Q: What does RPBE on r2SCAN geometries give for Li on Ta's site in Ta (space group P42/mnm) (the lowest of the inequivalent sites) (remark: not checked against measurements)?
A: The solution energy of Li relative to bulk Li is 1.50 eV.

Q: What does PBEsol give for the band of the Si-Ge stretch of GeH2 bonded to C and Si (mixed with the motion of the slab's own bonds; rock of GeH2 bonded to C and Si; one mode per cell) at the reacting site after the step GeH3CH3(g) → GeH2CH3* + H* (at the two atoms of one dimer (bare Si and bare Si)) on bare Si(001) slab with the (2×1) reconstruction (simulation cell of 2.4 nm²) (remark: the product may have lower forms)?
A: The average interatomic distance in the bonds that stretch is 2.385 angstrom.

Q: What does HSE06 give for V_O defect in the interface region of HfO2 on GaAs(110) (GaAs side of interface 1 (upper (110) face, against HfO2), 0.0 Å deep, coordinated by 1 Ga + 1 Hf) (remark: one site in one model; this method missed its lab check)?
A: The defect transition level (0/-2) above EV of GaAs is 1.24 eV, the depth of the (0/-2) level below the GaAs conduction band minimum is 0.01 eV, the Fermi level above the amorphous HfO2 VBM at which charge states 0 and -2 have equal formation energy is 4.73 eV and the EC − Et (0/-2, a-HfO2) is 0.82 eV.

Q: What does rev-vdW-DF2 give for Al(CH2CHCH2)I adsorbed on Al-terminated Ni2Al3(10-11) (remark: some starts fell apart, so it may be short-lived)?
A: The nearest-neighbor distance from adsorbate Al to surface Al is 2.69 angstrom, the shortest adsorbate-to-substrate C–Al bond distance is 2.04 angstrom, the shortest adsorbate-to-substrate I–Al bond distance is 2.77 angstrom, the r_max(Al–C), adsorbate-internal bonds is 2.54 angstrom, the longest intra-adsorbate C-C bond length is 1.54 angstrom and the adsorbate Al–I bond length is 2.85 angstrom.